Computed values

compound; space group; system; theory; remark; result
amorphous oxide with a metal composition of In:Ga:Zn = 3:2:1; -; "Zn atom (bonded to 4 O; 3.53 Å from the defect) at interstitial H (charge -1; as a hydroxyl; nearest metals Ga at 2.3 Å, In at 2.5 Å, Ga at 2.5 Å, In at 2.6 Å and In at 2.9 Å)"; HSE06 on r2SCAN geometries; "such values missed their lab check; a learned potential made the glass; metals trap two of the electrons, and in HSE06 such forms are almost never as stable as charge +1; includes a lasting rearrangement of the glass"; electric quadrupole interaction constant C_Q(⁶⁷Zn) -24.4 MHz
a-SiO2 with F at an areal density of 4.1 × 10¹⁴ cm⁻²; -; etch step (*O)2SiF2 + H(g) → (*O)SiHF2 + *O• (H• breaking the Si-O back bond, from the Si side), Si–F = 1.56/1.58 Å and Si–O = 1.60/1.61 Å for one Si of the site before scission of its 1.60 Å bond, 1.45 nm² supercell; RPBE//r2SCAN+rVV10; "not checked against measurements; one patch of a glass that a learned potential made; one site of one small amorphous model; the surface is metastable, as it has a lower form"; energy of adsorption before reaction (negative = favourable) 0.11 eV
cristobalite-like germanium diselenide; #122; Bi_Se center; DD-RSH-CAM; "spin-orbit coupling matters here, and is left out; this method missed its lab check"; "transition level ε(+/0) measured from the VBM 1.27 eV; transition level ε(+/0) measured down from the CBM 1.58 eV; transition level ε(0/-) measured from the VBM 1.99 eV; transition level ε(0/-) measured down from the CBM 0.86 eV"
AlCl3 on Al/Sc-terminated Al3Sc(111) + 2.5 Me-amd/nm² precoverage; -; 2.03 nm² cell, Me-amd: N,N'-dimethylacetamidinate; r2SCAN+rVV10//rev-vdW-DF2; "the same calculation in rev-vdW-DF2 missed its lab check on clean surfaces; the layer rearranges into a higher form than its reference, and a lower one may exist"; adsorbate binding energy (negative = attractive) -2.02 eV
the aqueous oxidation of the Ge-Ge bond of GeH3-GeH3 (a cluster model of germanium) by H2O2 with HCl; -; 3 further explicit waters, etchant at 1 mol/L, its parts already together, one-step oxidation; ωB97M-V/SMD//B3LYP-D4; this method missed its lab check; "Gibbs energy change ΔG for forming the prereaction complex from the separated reactants at 25 °C 28.9 kJ/mol; relative Gibbs energy of the post-reaction complex (25 °C, separated reactants as zero) -339.8 kJ/mol"
amorphous indium-gallium oxide (1:5 In:Ga); -; "Ga atom (bonded to 4 O; 3.67 Å from the defect) at an O vacancy holding one H (charge +1; as H on metal; the missing O was bonded to 1 In and 2 Ga; nearest metals Ga at 1.6 Å, Ga at 2.0 Å, In at 2.5 Å, Ga at 3.3 Å and Ga at 3.6 Å)"; DFT (r2SCAN); "not checked against measurements; a learned potential made the glass; without the cell's charged background, about 0.2 eV higher per unit of positive charge; with the core hole its sign may differ"; "Ga 1s BE shift (initial state only) vs. mean Ga BE of the defect-free film -0.18 eV; initial-state Ga 1s core-level binding energy shift relative to the same atom in the defect-free structure 0.03 eV"
GaN (P63mc) with Zr on 6.25% of the Ga sites (2.7×10²¹ cm⁻³); -; periodic array of neutral dopants, at the undoped r2SCAN lattice, no spin-orbit coupling; DFT (r2SCAN); "not checked against measurements; one dopant per cell can't show mixed charge states; dopant states pin the Fermi level, so the carrier count is an estimate"; number of conduction-band electrons per donor 0.63
gaseous i-C3F7; -; name: heptafluoroisopropyl radical; G0W0@ωB97X-D3(BJ)//ωB97X-D3(BJ); not checked against measurements; "binding energy of the occupied level numbered 7 from the HOMO, degenerate sets counted once 17.9 eV; binding energy of the occupied level numbered 8 from the HOMO, degenerate sets counted once 18.8 eV; binding energy of the occupied level numbered 9 from the HOMO, degenerate sets counted once 20.5 eV; binding energy of the occupied level numbered 10 from the HOMO, degenerate sets counted once 21.0 eV; binding energy of the occupied level numbered 11 from the HOMO, degenerate sets counted once 21.5 eV; binding energy of the occupied level numbered 12 from the HOMO, degenerate sets counted once 21.7 eV"
a 4-atom Pd cluster on bare TiC(100); -; lowest form found, unreacted with the surface; r2SCAN+rVV10; this method missed its lab check; "island binding energy per atom with respect to well-separated adatoms (> 0 if bound) 0.39 eV; detachment energy of one atom to an isolated adatom 0.66 eV; Eb/n relative to isolated gas-phase atoms (positive = bound) 3.92 eV; energy to split into supported clusters of 2 and 2 atoms 0.72 eV"
dissociation of adsorbed CCCHC(O)CO into adsorbed CCCHC(C)O and O on Rh(100); -; -; harmonic transition-state theory on optB88-vdW//rev-vdW-DF2; the same calculation in rev-vdW-DF2 missed its lab check on barriers; "log10(kf/s⁻¹) at 200 °C 1.4; log10(kf/s⁻¹) at 300 °C 3.4; log10(kf/s⁻¹) at 400 °C 4.8; log10 kb (s⁻¹ per site, unit coverages) at 300 °C 4.1"
amorphous oxide with a metal composition of In:Ga:Zn = 3:1:1; -; O atom (neighbours Zn at 1.93 Å (which has 4 O), In at 2.08 Å (5 O), In at 2.09 Å (5 O)), pristine, quenched model 8, 1 eV broadening, energies calibrated against the measured ZnO peak; r2SCAN with a full core hole; "not checked against measurements; a learned potential made the glass"; "X-ray absorption cross-section σ at O K-edge peak 1 of 4 1.08 Mb; O K-edge XANES peak height (absolute cross section, 2nd of 4 peaks) 0.45 Mb; O K-edge XANES peak cross-section (peak 3 of 4) 0.65 Mb; O K-edge XAS peak cross-section (peak 4 of 4) 0.44 Mb"
HfZrO4; Pc; Ga on Hf's site next to Si on Hf's site, polar orthorhombic phase, Hf and Zr in alternate (001) planes, charge 0, spin 1/2, about C1 symmetry, nucleus: Zr with 7 O at 2.04 to 2.33 Å, 3.45 Å from the atom with the most spin; hybrid DFT (HSE06); "a lower, rearranged state exists; the isotropic part is numerically unsure by about 3 MHz; the isotropic part lacks core polarization"; "A(⁹¹Zr) principal value (smallest in magnitude) 3.63 MHz; ⁹¹Zr hyperfine interaction tensor eigenvalue of second-largest magnitude 3.99 MHz; A(⁹¹Zr) principal value (largest in magnitude) 4.38 MHz"
gas-phase reaction HfCl4 + Si(OH)3(Si(OH)3) → Hf(Si(OH)3)Cl3 + SiCl(OH)3; -; "second reactant: a molecular model of an oxygen vacancy, which is an Si-Si bond; surface modeled: silica"; transition-state theory with Eckart tunneling on PW6B95-D3(BJ)//ωB97X-D3(BJ); "not checked against measurements; the pair has a much lower bound form, so the molecule may stay on the site instead; another of the model's groups binds in the highest saddle, which may lie too low; a lower saddle may exist; the pair may be trapped as a complex"; "log₁₀ of the rate coefficient in cm³ molecule⁻¹ s⁻¹ at 100 °C in the high-pressure limit -22.8; log₁₀ of the rate coefficient in cm³ molecule⁻¹ s⁻¹ at 200 °C in the high-pressure limit -21.4; log₁₀ of the rate coefficient in cm³ molecule⁻¹ s⁻¹ at 300 °C in the high-pressure limit -20.4; log₁₀ of the rate coefficient in cm³ molecule⁻¹ s⁻¹ at 400 °C in the high-pressure limit -19.7"
amorphous Al2O3 surface at a coverage of 7.2 OH per nm²; -; N atom (bonded to 2 C and Si, and to Al of the surface) of intact adsorbed SiH2(NEt2)2, 0.45 nm⁻² coverage; PBEsol ΔSCF on r2SCAN+rVV10 geometries; "not checked against measurements; one small patch, and a learned potential made the glass; the surface is metastable, as it has a lower form"; N 1s core-level shift (CLS) vs. N bonded to 2 C and Si in gas-phase BDEAS 0.82 eV
bare Cu(111) surface; -; "Sb atom (in H2Sb; bonded to 2 H, and to 3 Cu of the surface) of reacted SbH3 (split into H2Sb (on Cu) and H (on Cu)), 1.14 nm⁻² coverage"; r2SCAN ΔSCF on r2SCAN+rVV10 geometries; "its lab check passed, but had no case like this; its calibration, in a metal, may not carry over; other products may be lower"; EB(Sb 3d5/2) (EF = 0, calibrated to one experimental line) 528.10 eV
amorphous Al2O3 on β-Ga2O3(-201); -; "O vacancy (charge +2; 3.1 Å into the β-Ga2O3 from the interface; nearest its centre are O at 2.1 Å, Ga at 2.2 Å and Ga at 2.2 Å) in a stack"; PBEsol on HSE06 geometries; "atoms' shifts narrowly missed their lab check; one small model of the interface; the glass has partly ordered"; "defect-induced initial-state O 1s binding-energy shift for one atom 2.9 Å from the defect center (3rd highest value among 5 site types at that distance) 0.77 eV; initial-state O 1s BE shift due to the defect for the atom with the 2nd highest of 5 distinct values 2.9 Å from its center 0.84 eV; defect-induced O 1s core-level binding energy shift (initial-state approximation, single atom at 2.9 Å from the defect centre, highest-valued of 5 groups there) 0.91 eV; defect-induced initial-state O 1s binding-energy shift averaged over 2 atoms 3.0 Å from the defect center 0.79 eV; defect-induced Ga 2p core-level binding-energy shift without final-state effects, for an individual atom 3.0 Å from the defect centre 1.06 eV; defect-induced initial-state O 1s binding-energy shift averaged over 2 atoms 3.2 Å from the defect center 0.56 eV"